{"compound": "C13H7Cl3O3", "space_group": "P-1", "method": "r2SCAN+rVV10", "shear modulus [GPa]": 6.7, "Young's modulus [GPa]": 17.2, "Poisson ratio": 0.29, "density [g/cm³]": 1.78, "hydrostatic bulk modulus [GPa]": 12.3, "universal anisotropy index": 3.6}
{"compound": "hafnium zirconium silicide (HfZrSi2)", "space_group": "Pmn21", "method": "r2SCAN meta-GGA", "shear modulus [GPa]": 101, "Young's modulus [GPa]": 249, "Poisson ratio": 0.23, "density [g/cm³]": 7.82, "hydrostatic bulk modulus [GPa]": 154, "universal anisotropy index": 0.35}